Calculated properties

Zr$_{2}$ZnN (010) (space group Cmcm) was studied in r2SCAN meta-GGA, where its WF equals 4.7 eV.
Within r2SCAN meta-GGA, KLaSi (space group Pnma) is found to have a D$_{calc}$ of 3.39 g/cc, an E$_{compound}$ − E$_{competing}$ phases of 219 meV per atom and a cohesive energy per atom of 3.47 eV per atom.
Sn$_{3}$BN$_{5}$ (space group P2$_{1}$/m) was studied in r2SCAN meta-GGA, where its heat of formation equals 0.0 eV per atom.
Within r2SCAN meta-GGA, MnCo2Al2B (space group P63/mmc) is found to have a heat of formation of -0.2 eV per atom.
Within HSE06 hybrid DFT, Ni2SiO5 (space group P-1) is found to have a maximum local moment m$_{max}$ of 0.91 Bohr magnetons, a saturation magnetisation μ_0M_s of 0.00 T and an energy gain of the FM state over the most stable alternative spin configuration of -3 meV per magnetic atom.
Within r2SCAN meta-GGA, stishovite (silica) (space group P4$_{2}$/mnm) is found to have a K$_{0}$ of 311 GPa. In experiments on it, the bulk modulus is 313 GPa (stishovite (rutile type), fitted with K' = 1.7).
MoMnSb$_{2}$ (space group P$\bar{3}$m1) was studied in r2SCAN+rVV10, where its heat of formation equals -0.1 eV per atom.
Mn$_{2}$Sc$_{2}$S$_{5}$ (space group P2/m) was studied in r2SCAN+rVV10, where its D$_{calc}$ equals 3.33 g/cc, its E$_{compound}$ − E$_{competing}$ phases equals 15 meV per atom and its cohesive energy per atom equals 5.13 eV per atom.
Cd$_{2}$SnSiP$_{4}$ (space group I$\bar{4}$) was studied in r2SCAN meta-GGA, where its shear modulus G equals 36 GPa and its elastic modulus (E) equals 93 GPa.
Within r2SCAN+rVV10, GaC$_{3}$N$_{5}$ (space group P2$_{1}$/c) is found to have a heat of formation of -0.1 eV per atom.
Within GW (G₀W₀@r2SCAN), Na$_{10}$CaIn$_{8}$TiS$_{20}$ (space group P2) is found to have a computed energy band gap of 2.7 eV.
Within r2SCAN+rVV10, NiSnSb$_{2}$S$_{6}$ (space group P$\bar{1}$) is found to have a D$_{calc}$ of 4.51 g/cc, an E$_{compound}$ − E$_{competing}$ phases of 44 meV per atom and a cohesive energy per atom of 3.62 eV per atom.